First-principles data

Crystal  Space group  System  Theory  Remark  Work function [eV]  measured
monoclinic TiMo  P21/m  (001) slab, d_slab = 15.2 Å  PBE  -  3.41  -
W3NbSe2Te6  Pm  sheet, 1 layer  PBE+D3(BJ)  doubtful  4.37  -
Ga-I  -  (010) slab, d_slab = 3.8 Å  PBEsol  -  4.12  Ga (Cmce): work function = 4.28 eV (clean surface in vacuum)
InBi  -  thin (100)-oriented layer, ≈7 Å thick, Bi → Sb substitution at the outermost Bi sites  PBEsol  -  4.17  -
FeSi-type CoGe  -  (001) slab, d_slab = 6.9 Å  PBEsol  -  4.59  -
NbC  -  thin (001)-oriented layer, ≈9 Å thick, Nb → Mo substitution at the outermost Nb sites  PBE  -  4.12  -
rhombohedral Sb  R-3m  (0001) slab, d_slab = 18.4 Å  PBEsol  -  4.32  Sb (rhombohedral, R-3m): work function = 4.55 eV
tetragonal ZrGeSb  P4/nmm  (101) slab, d_slab = 3.5 Å  LDA  -  4.49  -
hexagonal MnNbC2  P63/mmc  (10-10) slab, d_slab = 4.9 Å  PBE  doubtful  4.60  -
orthorhombic NbW  Cmmm  (010) slab, d_slab = 9.1 Å  BLYP  -  3.73  -
triclinic TiBr3  P-1  nanosheet, 2-layer  PBE+D3(BJ)  -  4.94  -
MoS2  -  I replacing S in a sheet, 12.5% I substitution  LDA  doubtful  4.69  -
Ta3WS8  -  nanosheet  PBEsol  -  6.05  -
orthorhombic CoNiGe2  Pmc21  (010) slab, d_slab = 11.9 Å  rev-vdW-DF2  -  4.64  -
Ti2HfCN2  Imm2  (010) surface, 6.5 Å film  PBEsol  -  3.09  -
tetragonal ordered Hf0.5Ti0.5N  P4/mmm  (110) slab, d_slab = 6.5 Å  PBEsol  -  2.43  -
tetragonal ZrLi  P4/nmm  (100) slab, d_slab = 7.5 Å  PBEsol  -  3.11  -
B11 ZrAg  -  (110) slab, d_slab = 9.7 Å  r2SCAN  -  4.17  -
monoclinic FeTi2S4  C2/m  (001) slab, d_slab = 5.1 Å  vdW-DF-C09  -  5.10  -
NiO  Fm-3m  (001) surface, 4.2 Å film  PBE  not the ground state  4.39  NiO (NaCl type, Fm-3m): work function = 5.55 eV
monoclinic VMnB8  P2/m  (110) slab, d_slab = 7.4 Å  PBE  doubtful  4.90  -
BiSbTe3  -  neutral Sb vacancy defect in a sheet, 20-site supercell  PBE+rVV10L  doubtful: the cell, or its vacuum, may be too small for this result  5.10  -
orthorhombic TiMnGa2  Pmmm  (110) slab, d_slab = 4.4 Å  PBEsol  -  4.51  -
CaF2-type CoSi2  -  (111) slab, d_slab = 12.4 Å  PBE  -  5.01  CoSi2 (Fm-3m): work function = 4.55 eV (polycrystal)